CuAlTe2 (I-42d), -3% biaxial strain in the (100) plane
functional: MACE-MPA-0+D3(BJ) (machine-learned potential)
remark: without LO-TO splitting
highest optical phonon frequency at Γ: 317 cm-1

AuRb (Fm3̄m, cubic), on the lattice of CsAu
functional: LC-ωPBE
remark: without LO-TO splitting
highest optical phonon frequency at Γ: 45 cm-1

AuTi₄AsO₂ (P6̄m2, hexagonal)
functional: GGA-PBEsol
bulk modulus: 182 GPa

MoCu2 (I4/mmm)
functional: vdW-DF-C09
DOS near EF (about ±0.2 eV): 0.604 states/eV per atom
mean Fermi velocity ⟨vF⟩: 5.511 10⁵ m/s
Hill-averaged shear modulus GH: 74.54 GPa
E_VRH: 199.7 GPa
C11: 316.7 GPa
C12: 141.3 GPa